Relaxed structures from a DFT study of Fe on Ga's site next to O on N's site in GaN (P63mc)

They can include metastable forms, forms that only their symmetry keeps from distorting, and reference structures, such as a clean host or a free molecule. Many lattices were held, and may come from another functional. Learned potentials proposed many of the starting structures, and made any amorphous part.

A supercell with the defect (1 Fe, 77 Ga, 77 N and 1 O atoms, net moment 4 μB), relaxed in HSE06:
156
Lattice="11.1438 -2.7574 5.1846 -1.592 -8.2721 10.3692 6.3679 -5.5148 -10.3692" pbc="T T T"
N 7.96 -6.434 -8.417
Ga 6.37 -7.355 -7.779
N 6.373 -7.356 -5.824
N 12.737 -7.354 -5.825
N 9.556 -7.349 -5.823
N 4.787 -4.616 -5.822
Ga 6.369 -9.194 -5.188
Ga 4.782 -6.442 -5.185
Ga 7.96 -6.435 -5.189
Ga 11.147 -6.437 -5.194
N 6.368 -9.192 -3.232
N 9.552 -9.191 -3.23
N 12.734 -9.191 -3.231
N 15.919 -9.194 -3.228
N 4.777 -6.436 -3.231
N 7.959 -6.434 -3.232
N 11.143 -6.437 -3.226
N 3.187 -3.679 -3.228
N 6.367 -3.677 -3.232
Ga 4.776 -10.11 -2.593
Ga 7.958 -10.115 -2.595
Ga 11.143 -10.112 -2.594
Ga 14.328 -10.109 -2.593
Ga 6.365 -7.356 -2.595
Ga 9.545 -7.358 -2.597
Ga 12.744 -7.354 -2.599
Ga 15.922 -7.356 -2.59
Ga 4.774 -4.596 -2.594
Ga 7.951 -4.598 -2.598
O 11.019 -4.665 -0.691
N 6.368 -12.86 -0.627
N 4.775 -10.109 -0.64
N 7.958 -10.111 -0.638
N 11.143 -10.108 -0.638
N 14.322 -10.101 -0.639
N 3.184 -7.351 -0.643
N 6.366 -7.354 -0.64
N 9.544 -7.356 -0.641
N 12.731 -7.338 -0.643
N 4.774 -4.599 -0.638
N 7.952 -4.6 -0.642
N 3.192 -1.841 -0.628
Ga 7.959 -11.951 0.001
Ga 4.777 -11.948 0
Ga 11.141 -11.95 -0.001
Ga 14.321 -11.938 0.002
Ga 3.187 -9.189 -0.004
Ga 6.366 -9.194 -0.001
Ga 9.546 -9.201 0
Ga 12.734 -9.189 -0.001
Ga 11.134 -6.492 0.014
Ga 4.774 -6.436 0
Ga 7.951 -6.439 0.002
Ga 14.347 -6.44 0.004
Ga 3.183 -3.675 0.001
Ga 6.356 -3.676 0
Ga 9.494 -3.653 0.014
Ga 1.592 -0.919 -0.01
N 3.189 -9.188 1.944
N 1.597 -6.431 1.944
N 11.14 -6.425 1.941
N 9.556 -3.683 1.942
N 9.555 -14.704 1.958
N 4.774 -11.948 1.956
N 7.963 -11.948 1.959
N 11.144 -11.948 1.955
N 14.324 -11.945 1.955
N 6.369 -9.191 1.953
N 9.553 -9.189 1.954
N 12.733 -9.185 1.952
N 4.776 -6.434 1.954
N 7.958 -6.434 1.952
N 3.186 -3.677 1.955
N 6.369 -3.678 1.953
Ga 6.367 -12.869 2.588
Ga 9.554 -12.866 2.595
Ga 12.736 -12.867 2.592
Ga 4.776 -10.109 2.594
Ga 7.96 -10.11 2.591
Ga 11.145 -10.109 2.592
Ga 14.327 -10.107 2.59
Ga 3.182 -7.354 2.592
Ga 6.365 -7.354 2.593
Ga 9.549 -7.35 2.592
Ga 12.74 -7.345 2.591
Ga 1.594 -4.596 2.595
Ga 4.775 -4.597 2.593
Ga 7.96 -4.598 2.594
Ga 11.164 -4.583 2.597
Ga 3.184 -1.838 2.588
Ga 6.37 -1.839 2.59
N 14.33 -15.629 4.542
N 6.371 -12.869 4.546
N 12.736 -12.867 4.548
N 1.67 -10.172 4.516
N 4.795 -10.111 4.546
N 7.965 -10.109 4.545
N 11.147 -10.11 4.547
N 3.182 -7.355 4.545
N 6.37 -7.351 4.546
N 9.552 -7.35 4.542
N 12.733 -7.349 4.542
N 1.602 -4.581 4.547
N 4.778 -4.596 4.547
N 7.961 -4.594 4.544
N 9.556 -12.865 4.556
N 11.136 -4.601 4.557
Ga 12.74 -14.71 5.179
Ga 4.776 -11.949 5.179
Ga 7.957 -11.945 5.175
Ga 11.15 -11.945 5.189
Ga 3.191 -9.202 5.182
Ga 6.374 -9.19 5.184
Ga 9.554 -9.188 5.179
Ga 12.739 -9.187 5.18
Ga 1.587 -6.425 5.182
Ga 4.772 -6.437 5.183
Ga 7.96 -6.432 5.183
Ga 11.143 -6.433 5.189
Ga 3.188 -3.673 5.183
Ga 6.369 -3.679 5.183
Ga 9.553 -3.678 5.188
N 12.738 -14.716 7.127
N 7.956 -11.947 7.143
N 3.187 -9.193 7.139
N 6.369 -9.191 7.14
N 9.545 -9.184 7.127
N 1.592 -6.432 7.139
N 4.775 -6.434 7.138
N 7.957 -6.431 7.137
N 11.144 -6.438 7.142
N 11.143 -11.949 7.161
Ga 9.544 -12.871 7.707
Ga 12.756 -12.881 7.781
Ga 1.58 -10.1 7.776
Ga 4.773 -10.109 7.776
Ga 7.962 -10.101 7.771
Ga 11.143 -10.086 7.781
Ga 0.002 -7.367 7.776
Ga 3.18 -7.355 7.773
Ga 6.367 -7.351 7.774
Ga 9.549 -7.349 7.779
N 4.779 -10.111 9.732
N 7.968 -10.118 9.727
N 11.129 -10.012 9.7
N 3.184 -7.352 9.731
N 6.367 -7.353 9.73
N 9.537 -7.331 9.731
Fe 11.246 -11.889 10.321
Ga 3.184 -9.191 10.37
Ga 6.367 -9.188 10.368
Ga 9.556 -9.17 10.373
N 6.371 -9.193 12.322
N 9.551 -9.186 12.326
N 11.138 -11.952 12.385
Ga 7.968 -10.108 12.959
